Computed values

crystal	symmetry	case	functional	formation energy [eV]
SrCu2O3	Cmmm	neutral Sr vacancy, 36-atom cell, from the pure elements	SevenNet-l3i5 (machine-learned potential)	5.82